First-principles data

When a surface Hf atom (bonded to 5 O and F, and to Cl of the adsorbate; 3.4 Å below the adsorbate-free surface's top heavy atom) beside intact adsorbed ZrCl4 on F-terminated amorphous HfO₂ (6.7 F nm⁻²) (adsorbed at an areal density of 0.84/nm²) is calculated with HSE06 ΔSCF on r2SCAN+rVV10 geometries (remark: its lab check passed, but had no case like this; one small patch, and a learned potential made the glass; the surface is metastable, as it has a lower form; its calibration, in a metal, may not carry over; a bond of the surface opens; less sure for a transition metal in a compound), the core-level Hf 4f7/2 binding energy (from the vacuum level of the adsorbate-free surface, calibrated to one measured line) is 22.50 eV.